A He interstitial defect (Heᵢ) in HfNiP [Pnma] was studied in r2SCAN meta-GGA, where its binding energy Eb of one inserted He atom equals -3.92 eV, its relaxation volume of one He interstitial equals 7.1 Å^3 and its Δμ_tot of the cell upon incorporation of a single He atom equals 0.00 μ_B.
MgHfN₂ [I4₁/amd] was studied in r2SCAN+rVV10, where its mass density equals 8.65 g/cc, its energy above the convex hull of competing phases equals -158 meV/atom and its cohesive energy (E_coh) equals 6.27 eV per atom.
La₆Ge₆V₅S₂₂ [P-1] was studied in r2SCAN+rVV10, where its E_f equals -1.4 eV per atom.
TiGeSi [Cmcm] was studied in r2SCAN meta-GGA, where its mass density equals 5.42 g/cc, its energy above the convex hull of competing phases equals 81 meV/atom, its cohesive energy (E_coh) equals 4.85 eV per atom and its DOS(EF) equals 0.28 per eV per atom.
ThRu2Si2 [I4/mmm] was studied in r2SCAN meta-GGA, where its average energy of a set of vacancies equals 2.95 eV.
germanium(IV) sulfide (GeS₂) [Fd-3m] was studied in r2SCAN+rVV10, where its average surface energy of the equilibrium crystal shape equals 0.32 J/m^2, its degree of flatness of the equilibrium particle shape equals 1, its elongation of the equilibrium crystal habit equals 1, its sphericity Ψ of the equilibrium particle shape equals 0.91 and its formation energy E_f of 5 nm NPs equals -0.223 eV per atom.
Within r2SCAN meta-GGA, a (110)-oriented surface of MgBeS₂ [Pna2₁] is found to have an E_surf of 0.6 J/m^2.
Within r2SCAN meta-GGA, Nb₅Ru₃ [Im-3m] is found to have a calculated energy gap of 0.0 eV.
A (01-12)-oriented surface of Ba₃W₂O₉ [R-3c] was studied in r2SCAN meta-GGA, where its depth of the conduction band minimum below the vacuum level in semilocal DFT equals 2.39 eV and its semilocal IP equals 6.32 eV.
Rb3BaGd2Lu2O7N [Cm] was studied in r2SCAN+rVV10, where its calculated energy gap equals 1.9 eV.
BeNiF₆ [P2₁/c] was studied in r2SCAN+rVV10, where its E_f equals -2.3 eV per atom.
Within r2SCAN meta-GGA, a (10-12)-oriented surface of Y₇Ga₁₆Sb [P6/mmm] (remark: perhaps lowered by a distortion) is found to have an E_surf of 1.1 J/m^2.
A (31-1)-oriented surface of Li₇BiS₂ [C2/m] was studied in r2SCAN+rVV10, where its E_surf equals 0.5 J/m^2.
Within r2SCAN+rVV10, ordered Ge₀.₂₅Si₀.₇₅ [P-3m1] is found to have a modulus of rigidity (G) of 65 GPa and a Young's modulus E of 158 GPa.
Within r2SCAN+rVV10, Zn₅Si₂₈P₄ [P2/m] is found to have a net magnetization of 0.0 μ_B/atom.
Within r2SCAN meta-GGA, Li₂Mg₂₇Zn₈Hf₂O₄₀ [P1] is found to have a net magnetization of 0.0 μ_B/atom.